[rev-vdW-DF2] surface reaction NH2_ads → NH_ads + H_ads on RhAl(110), Al/Rh termination (remark: this method missed its lab check): activation energy from the adsorbed reactant = 0.96 eV
[transition-state theory on ωB97M(2)//PBE0-D3(BJ)] gas-phase reaction Rh(allyl)(C2H4)2 + NH3 → Rh(NH2)(C2H4)2 + propene (remark: not checked against measurements; the saddle lies below the separated products; the barrier from the reactants' complex may be much higher): log10 of the effective first-order rate constant in s⁻¹ for 100 Pa of coreactant at 200 °C = -8.9, log10 of the effective first-order rate constant in s⁻¹ for 100 Pa of coreactant at 300 °C = -7.0, log10 of the effective first-order rate constant in s⁻¹ for 100 Pa of coreactant at 400 °C = -5.6
[PBE0-D3(BJ)] gaseous Fe(acac)3, acac: acetylacetonato (remark: a ground state's spin is unsure): closest Fe-O separation between the central atom and its ligands = 2.007 Å, longest Fe–O distance from central atom to ligand = 2.017 Å, intrinsic atomic orbital (IAO) charge of the central Fe atom = 1.85 e, Bader charge of the central Fe atom = 2.00 e
[harmonic transition-state theory on RPBE//rev-vdW-DF2] the reaction cyclo[CH2CH2CHCHCH]* → CpH* + H* on Si-terminated hexagonal MoSi2(10-11): log10 of the rate constant of the forward reaction in s⁻¹ at 200 °C = 6.2, log10 of the rate constant of the forward reaction in s⁻¹ at 300 °C = 7.6, log10 of the rate constant of the forward reaction in s⁻¹ at 400 °C = 8.6, base-10 logarithm of the per-site reverse rate constant in s⁻¹ at 300 °C and unit coverages = 2.4
[unimolecular rate theory on r²SCAN-D4//PBE0-D3(BJ)] gaseous Ni(Me-amd)2, 10 Pa in 100 Pa of N2, Me-amd: N,N'-dimethylacetamidinate (remark: the same calculation in ωB97M-V missed its lab check on main-group rates; the fastest channel needs a change of spin, so may be far slower): log₁₀ k_uni,tot (s⁻¹), upper bound for one-step decomposition at T = 100 °C = -13.4, log₁₀ k_uni,tot (s⁻¹), upper bound for one-step decomposition at T = 200 °C = -7.5, log₁₀ k_uni,tot (s⁻¹), upper bound for one-step decomposition at T = 300 °C = -3.5, log₁₀ k_uni,tot (s⁻¹), upper bound for one-step decomposition at T = 400 °C = -0.3, conservative (lower-bound) decomposition temperature, total one-step unimolecular rate of 0.01 s⁻¹ = 345 °C
[GGA-PBEsol] hydroxylated α-Al2O3(0001) surface with 15.3 bridging OH groups per nm², band of the O-H stretch of weakly hydrogen-bonded OH bonded to two Al (mixed with the O-H stretch of hydrogen-bonded OH bonded to two Al; one mode per cell) at the reacting site before the step O-H* + O-MoF5* → (O)2MoF4* + HF (earlier: MoF6 binds at O-H and loses F as HF), A_cell = 1.4 nm²: average length of the bonds undergoing the stretching vibration = 0.973 Å
[HSE06-D3(BJ)//r²SCAN+rVV10] amorphous SiO2 functionalized with Si-CH3 at 4.1 groups per nm², etch step (*O)2Si(CH3)2 + H2O(g) → (*O)2Si(CH3)(OH) + CH4(g) (H2O replacing CH3), cleavage of the 1.85 Å bond of the Si initially coordinated by O at 1.64 and 1.65 Å and C at 1.84 and 1.85 Å, cell area 1.45 nm² (remark: one patch of a glass that a learned potential made; one site of one small amorphous model): calculated E_gap (thin slab, incl. surface states, before reaction) = 6.96 eV, vacuum-referenced highest occupied eigenvalue of the slab prior to the step = -7.94 eV, vacuum-referenced lowest unoccupied eigenvalue of the slab prior to the step = -0.98 eV, calculated electronic band gap of the thin slab in the transition structure, with surface states included = 6.43 eV
[ωB97M-V//PBE0-D3(BJ)] gas-phase reaction [Li(OtBu)]2 → 2 Li(OtBu) (remark: not checked against measurements): ΔH_diss at 298 K = 236.3 kJ mol⁻¹, Gibbs free energy of reaction at 298 K and 1 bar = 194 kJ mol⁻¹, Gibbs free energy of reaction at 500 K and 1 bar = 162 kJ mol⁻¹, Gibbs free energy of reaction at 700 K and 1 bar = 130 kJ mol⁻¹
[binary-encounter-Bethe (BEB) theory on Hartree-Fock orbitals with an ωB97M-V threshold] gaseous WF5, name: tungsten pentafluoride (remark: not checked against measurements; Hartree-Fock's electronic state may differ from DFT's): maximum of the total ionization cross section σ_ion(E) for electron collisions = 8.00 Å², electron energy at the ionization cross section maximum = 125 eV
[LAK on r²SCAN geometries] reduced-density amorphous InGaZnO4 (ρ = 5.53 g cm⁻³), Ga atom (bonded to 4 O; 3.29 Å from the defect) at an O vacancy (charge 0; the missing O was bonded to 1 In, 1 Ga and 1 Zn; nearest metals Ga at 1.5 Å, Zn at 1.7 Å, In at 2.1 Å, Ga at 2.8 Å and Ga at 3.3 Å) (remark: such values missed their lab check; a learned potential made the glass): NQCC C_Q for Ga-71 = 13.7 MHz
[harmonic transition-state theory on r²SCAN+rVV10//rev-vdW-DF2] Pt(CH2CHCH)(a) → Pt(a) + CH2CHCH(a) on the Si-terminated PtSi(011) slab (bulk axes b < a < c) (remark: the same calculation in rev-vdW-DF2 missed its lab check on barriers): log10 of the rate constant of the forward reaction in s⁻¹ at 200 °C = 10.9, log10 of the rate constant of the forward reaction in s⁻¹ at 300 °C = 11.3, log10 of the rate constant of the forward reaction in s⁻¹ at 400 °C = 11.6, base-10 logarithm of the per-site reverse rate constant in s⁻¹ at 300 °C and unit coverages = 11.3
[r²SCAN+rVV10] pristine W(110), reaction Hf(MeCp)2Me(OMe) → Hf(MeCp)2(OMe)* + Me* (Hf(MeCp)2Me(OMe) = methoxo(methyl)bis(methylcyclopentadienyl)hafnium) at a full inhibitor layer of ethanol (bound by EtOH → C2H5O* + ½ H2; 6.7 per nm²), less one molecule per cell,, slab cell with a surface area of 1.48 nm² (remark: not checked against measurements; a product has no bond to the surface, and might desorb; the reference layer relaxed to a lower form): final-state energy with products adsorbed, relative to reactants at infinite separation = 0.01 eV